Computed values

compound, symmetry, case, functional, result
HfTi₂PdNi₃P₄, No. 6, at a pressure of 8 GPa, DFT-r2SCAN, DOS within ~0.4 eV of EF 0.321 states/eV per atom
FeHf₂Si₂, No. 71, -, TM, DOS within ~0.2 eV of EF 0.614 states/eV per atom
Ag, Im-3m, -, SCAN+rVV10, DOS within ~0.2 eV of EF 0.270 states/eV per atom; average Fermi velocity 14.31 10⁵ m/s
Ni2AlB2, Cmmm, -, DFT-r2SCAN, DOS within ~0.2 eV of EF 0.225 states/eV per atom